Calculated properties

compound & symmetry & method & remark & result \\
\hline
tetragonal Al$_{2}$MgSiN$_{4}$ & I$\bar{4}$2m, no. 121 & r2SCAN+rVV10 & - & degree of elongation of the equilibrium particle shape 1; flatness of the Wulff polyhedron 1.011; fractional area of the dominant set of symmetry-equivalent faces on the Wulff polyhedron 63 %; mean surface energy of the equilibrium morphology 2.60 J/m^2; formation energy ΔE$_{f}$ for a 5 nm crystallite -1.284 eV/atom; sphericity Ψ of the equilibrium particle shape 0.91 \\
monoclinic Ni$_{5}$O$_{6}$ & C2/m, no. 12 & r2SCAN meta-GGA & - & degree of elongation of the equilibrium particle shape 1.01; flatness of the Wulff polyhedron 1.13; fractional area of the dominant set of symmetry-equivalent faces on the Wulff polyhedron 52 %; mean surface energy of the equilibrium morphology 1.054 J/m^2; formation energy ΔE$_{f}$ for a 5 nm crystallite -1.015 eV/atom \\
tetragonal SnTi$_{2}$ & I4/mcm, no. 140 & r2SCAN meta-GGA & - & degree of elongation of the equilibrium particle shape 1; flatness of the Wulff polyhedron 1.4; fractional area of the dominant set of symmetry-equivalent faces on the Wulff polyhedron 40 %; mean surface energy of the equilibrium morphology 1.263 J/m^2; formation energy ΔE$_{f}$ for a 5 nm crystallite 0.006 eV/atom \\
LiCu2P2 & I4/mmm & r2SCAN meta-GGA & - & degree of elongation of the equilibrium particle shape 1.12; flatness of the Wulff polyhedron 1; fractional area of the dominant set of symmetry-equivalent faces on the Wulff polyhedron 61 %; mean surface energy of the equilibrium morphology 0.73 J/m^2; formation energy ΔE$_{f}$ for a 5 nm crystallite -0.301 eV/atom; sphericity Ψ of the equilibrium particle shape 0.92 \\
orthorhombic CoFeP & Pnma, no. 62 & r2SCAN meta-GGA & - & degree of elongation of the equilibrium particle shape 1; flatness of the Wulff polyhedron 1.04; fractional area of the dominant set of symmetry-equivalent faces on the Wulff polyhedron 50 %; mean surface energy of the equilibrium morphology 1.73 J/m^2; formation energy ΔE$_{f}$ for a 5 nm crystallite -0.283 eV/atom; sphericity Ψ of the equilibrium particle shape 0.94 \\
monoclinic Zr$_{3}$AsTe$_{3}$ & P2$_{1}$/m, no. 11 & r2SCAN+rVV10 & - & degree of elongation of the equilibrium particle shape 1.44; flatness of the Wulff polyhedron 1.17; fractional area of the dominant set of symmetry-equivalent faces on the Wulff polyhedron 40 %; mean surface energy of the equilibrium morphology 0.52 J/m^2; formation energy ΔE$_{f}$ for a 5 nm crystallite -1.021 eV/atom; sphericity Ψ of the equilibrium particle shape 0.83 \\
rhombohedral Al$_{3}$Ca$_{2}$Ge & R$\bar{3}$m, no. 166 & r2SCAN meta-GGA & - & degree of elongation of the equilibrium particle shape 1; flatness of the Wulff polyhedron 1.11; fractional area of the dominant set of symmetry-equivalent faces on the Wulff polyhedron 21 %; mean surface energy of the equilibrium morphology 0.907 J/m^2; formation energy ΔE$_{f}$ for a 5 nm crystallite -0.266 eV/atom; sphericity Ψ of the equilibrium particle shape 0.97 \\
zeta-Ti$_{4}$N$_{3}$ & - & r2SCAN meta-GGA & - & degree of elongation of the equilibrium particle shape 1.07; flatness of the Wulff polyhedron 1; fractional area of the dominant set of symmetry-equivalent faces on the Wulff polyhedron 88 %; mean surface energy of the equilibrium morphology 1.77 J/m^2; formation energy ΔE$_{f}$ for a 5 nm crystallite -1.576 eV/atom; sphericity Ψ of the equilibrium particle shape 0.82 \\
G-La2Si2O7 & P21/c & r2SCAN+rVV10 & - & degree of elongation of the equilibrium particle shape 1.11; flatness of the Wulff polyhedron 1.35; fractional area of the dominant set of symmetry-equivalent faces on the Wulff polyhedron 21 %; mean surface energy of the equilibrium morphology 1.249 J/m^2; formation energy ΔE$_{f}$ for a 5 nm crystallite -3.383 eV/atom; sphericity Ψ of the equilibrium particle shape 0.92 \\
MgCd3Te4 & P-43m & r2SCAN+rVV10 & - & degree of elongation of the equilibrium particle shape 1; flatness of the Wulff polyhedron 1; fractional area of the dominant set of symmetry-equivalent faces on the Wulff polyhedron 88.8 %; mean surface energy of the equilibrium morphology 0.40 J/m^2; formation energy ΔE$_{f}$ for a 5 nm crystallite -0.534 eV/atom; sphericity Ψ of the equilibrium particle shape 0.93 \\
cubic Sn$_{2}$Cu & Fm$\bar{3}$m, no. 225 & r2SCAN+rVV10 & - & degree of elongation of the equilibrium particle shape 1; flatness of the Wulff polyhedron 1; mean surface energy of the equilibrium morphology 0.704 J/m^2; formation energy ΔE$_{f}$ for a 5 nm crystallite 0.181 eV/atom; sphericity Ψ of the equilibrium particle shape 0.98 \\
hexagonal InTe (indium monotelluride) & P6$_{3}$/mmc, no. 194 & r2SCAN+rVV10 & - & degree of elongation of the equilibrium particle shape 1; flatness of the Wulff polyhedron 4.1; fractional area of the dominant set of symmetry-equivalent faces on the Wulff polyhedron 62 %; mean surface energy of the equilibrium morphology 0.26 J/m^2; formation energy ΔE$_{f}$ for a 5 nm crystallite -0.337 eV/atom; sphericity Ψ of the equilibrium particle shape 0.69 \\
rhombohedral Hf$_{4}$LiSe$_{8}$ & R$\bar{3}$m, no. 166 & r2SCAN+rVV10 & - & degree of elongation of the equilibrium particle shape 1; flatness of the Wulff polyhedron 2.86; fractional area of the dominant set of symmetry-equivalent faces on the Wulff polyhedron 47 %; mean surface energy of the equilibrium morphology 0.44 J/m^2; formation energy ΔE$_{f}$ for a 5 nm crystallite -1.433 eV/atom; sphericity Ψ of the equilibrium particle shape 0.77 \\
tetragonal La$_{4}$Sb$_{2}$Te & I$\bar{4}$2d, no. 122 & r2SCAN+rVV10 & - & degree of elongation of the equilibrium particle shape 1; flatness of the Wulff polyhedron 1.027; mean surface energy of the equilibrium morphology 1.00 J/m^2; formation energy ΔE$_{f}$ for a 5 nm crystallite -1.173 eV/atom; sphericity Ψ of the equilibrium particle shape 0.98 \\
La2Mg2Sb3 & C2/m & r2SCAN+rVV10 & - & degree of elongation of the equilibrium particle shape 1.13; flatness of the Wulff polyhedron 1.006; fractional area of the dominant set of symmetry-equivalent faces on the Wulff polyhedron 20 %; mean surface energy of the equilibrium morphology 0.72 J/m^2; formation energy ΔE$_{f}$ for a 5 nm crystallite -0.824 eV/atom; sphericity Ψ of the equilibrium particle shape 0.93 \\
Y5P4S & I4/m & r2SCAN+rVV10 & - & degree of elongation of the equilibrium particle shape 1; flatness of the Wulff polyhedron 1.005; mean surface energy of the equilibrium morphology 0.96 J/m^2; formation energy ΔE$_{f}$ for a 5 nm crystallite -1.833 eV/atom; sphericity Ψ of the equilibrium particle shape 0.81 \\
tetragonal USmN$_{2}$ & P4/mmm, no. 123 & r2SCAN meta-GGA & - & degree of elongation of the equilibrium particle shape 1; flatness of the Wulff polyhedron 1.01; fractional area of the dominant set of symmetry-equivalent faces on the Wulff polyhedron 64 %; mean surface energy of the equilibrium morphology 1.03 J/m^2; formation energy ΔE$_{f}$ for a 5 nm crystallite -1.467 eV/atom; sphericity Ψ of the equilibrium particle shape 0.82 \\
AlNb$_{4}$C$_{3}$ MAX phase & - & r2SCAN meta-GGA & - & degree of elongation of the equilibrium particle shape 1.17; flatness of the Wulff polyhedron 1; fractional area of the dominant set of symmetry-equivalent faces on the Wulff polyhedron 45 %; mean surface energy of the equilibrium morphology 2.313 J/m^2; formation energy ΔE$_{f}$ for a 5 nm crystallite -0.409 eV/atom; sphericity Ψ of the equilibrium particle shape 0.93 \\
triclinic CaMgP$_{2}$O$_{7}$ (calcium magnesium pyrophosphate) & P$\bar{1}$, no. 2 & r2SCAN+U & - & degree of elongation of the equilibrium particle shape 1.158; flatness of the Wulff polyhedron 1.44; fractional area of the dominant set of symmetry-equivalent faces on the Wulff polyhedron 27 %; mean surface energy of the equilibrium morphology 0.56 J/m^2; formation energy ΔE$_{f}$ for a 5 nm crystallite -2.925 eV/atom; sphericity Ψ of the equilibrium particle shape 0.85 \\
tetragonal V$_{2}$B & I4/mcm, no. 140 & r2SCAN meta-GGA & - & degree of elongation of the equilibrium particle shape 1; flatness of the Wulff polyhedron 1.09; fractional area of the dominant set of symmetry-equivalent faces on the Wulff polyhedron 42.5 %; mean surface energy of the equilibrium morphology 3.49 J/m^2; formation energy ΔE$_{f}$ for a 5 nm crystallite -0.329 eV/atom; sphericity Ψ of the equilibrium particle shape 0.98 \\
tetragonal Cu$_{8}$Ge & I4/mmm, no. 139 & r2SCAN+rVV10 & - & degree of elongation of the equilibrium particle shape 1.03; flatness of the Wulff polyhedron 1; fractional area of the dominant set of symmetry-equivalent faces on the Wulff polyhedron 51 %; mean surface energy of the equilibrium morphology 1.728 J/m^2; formation energy ΔE$_{f}$ for a 5 nm crystallite 0.164 eV/atom; sphericity Ψ of the equilibrium particle shape 0.95 \\
monoclinic BiY$_{5}$Te$_{5}$ & C2/m, no. 12 & r2SCAN+rVV10 & - & degree of elongation of the equilibrium particle shape 1.03; flatness of the Wulff polyhedron 1.09; fractional area of the dominant set of symmetry-equivalent faces on the Wulff polyhedron 35 %; mean surface energy of the equilibrium morphology 0.572 J/m^2; formation energy ΔE$_{f}$ for a 5 nm crystallite -1.403 eV/atom; sphericity Ψ of the equilibrium particle shape 0.82 \\
tetragonal NbZr$_{4}$C$_{5}$ & I4/mmm, no. 139 & r2SCAN meta-GGA & - & degree of elongation of the equilibrium particle shape 1.06; flatness of the Wulff polyhedron 1; mean surface energy of the equilibrium morphology 1.603 J/m^2; formation energy ΔE$_{f}$ for a 5 nm crystallite -0.740 eV/atom; sphericity Ψ of the equilibrium particle shape 0.81 \\
monoclinic Ti$_{4}$CN & P2$_{1}$/c, no. 14 & r2SCAN meta-GGA & - & degree of elongation of the equilibrium particle shape 1.07; flatness of the Wulff polyhedron 1; mean surface energy of the equilibrium morphology 2.628 J/m^2; formation energy ΔE$_{f}$ for a 5 nm crystallite -0.847 eV/atom; sphericity Ψ of the equilibrium particle shape 0.95 \\
K3Ta(O2)4 & I-42m & r2SCAN+rVV10 & - & degree of elongation of the equilibrium particle shape 1; flatness of the Wulff polyhedron 1.13; fractional area of the dominant set of symmetry-equivalent faces on the Wulff polyhedron 60 %; mean surface energy of the equilibrium morphology 0.49 J/m^2; formation energy ΔE$_{f}$ for a 5 nm crystallite -1.563 eV/atom; sphericity Ψ of the equilibrium particle shape 0.93 \\
Heusler TiCo$_{2}$Si & - & r2SCAN meta-GGA & - & degree of elongation of the equilibrium particle shape 1; flatness of the Wulff polyhedron 1; mean surface energy of the equilibrium morphology 2.483 J/m^2; formation energy ΔE$_{f}$ for a 5 nm crystallite -0.452 eV/atom; sphericity Ψ of the equilibrium particle shape 0.93 \\
orthorhombic FeNaK$_{2}$O$_{3}$ & Cmme, no. 67 & r2SCAN meta-GGA & - & degree of elongation of the equilibrium particle shape 1.3; flatness of the Wulff polyhedron 1.123; mean surface energy of the equilibrium morphology 0.65 J/m^2; formation energy ΔE$_{f}$ for a 5 nm crystallite -1.579 eV/atom; sphericity Ψ of the equilibrium particle shape 0.90 \\
tetragonal CuTa$_{2}$ & I4/mcm, no. 140 & r2SCAN meta-GGA & - & degree of elongation of the equilibrium particle shape 1.01; flatness of the Wulff polyhedron 1; mean surface energy of the equilibrium morphology 2.64 J/m^2; formation energy ΔE$_{f}$ for a 5 nm crystallite 0.350 eV/atom; sphericity Ψ of the equilibrium particle shape 0.97 \\
orthorhombic OsNiO$_{4}$ & Cmmm, no. 65 & r2SCAN meta-GGA & with most of the surface rearranged & degree of elongation of the equilibrium particle shape 1.3; flatness of the Wulff polyhedron 1.21; fractional area of the dominant set of symmetry-equivalent faces on the Wulff polyhedron 51 %; mean surface energy of the equilibrium morphology 0.915 J/m^2; formation energy ΔE$_{f}$ for a 5 nm crystallite -1.089 eV/atom; sphericity Ψ of the equilibrium particle shape 0.88 \\
rock salt hafnium mononitride & - & r2SCAN meta-GGA & - & degree of elongation of the equilibrium particle shape 1; flatness of the Wulff polyhedron 1; fractional area of the dominant set of symmetry-equivalent faces on the Wulff polyhedron 67.1 %; mean surface energy of the equilibrium morphology 1.78 J/m^2; formation energy ΔE$_{f}$ for a 5 nm crystallite -1.703 eV/atom; sphericity Ψ of the equilibrium particle shape 0.87 \\
orthorhombic MoW & Cmmm, no. 65 & r2SCAN meta-GGA & - & degree of elongation of the equilibrium particle shape 1.01; flatness of the Wulff polyhedron 1.002; mean surface energy of the equilibrium morphology 3.38 J/m^2; formation energy ΔE$_{f}$ for a 5 nm crystallite 0.413 eV/atom; sphericity Ψ of the equilibrium particle shape 0.96 \\
orthorhombic CoMnSi & Pnma, no. 62 & r2SCAN meta-GGA & - & degree of elongation of the equilibrium particle shape 1.11; flatness of the Wulff polyhedron 1.057; fractional area of the dominant set of symmetry-equivalent faces on the Wulff polyhedron 29 %; mean surface energy of the equilibrium morphology 2.04 J/m^2; formation energy ΔE$_{f}$ for a 5 nm crystallite -0.265 eV/atom; sphericity Ψ of the equilibrium particle shape 0.95 \\